## HfSn3O8 (P-4m2), -1% uniaxial strain along [001]
PBEsol results
remark: without LO-TO splitting
highest Γ-point phonon frequency: 735 cm⁻¹